At the DFT (PBEsol) level, the (11-20) surface of Ga3AlN2P2 (R3m) (7.0 Å film) shows a theoretical minimum vertical band gap of 0.971 eV.
At the HISS level, a nanosheet of InGaTe₂ (P3̄m1) (1 layer) shows a theoretical minimum vertical band gap of 2.444 eV.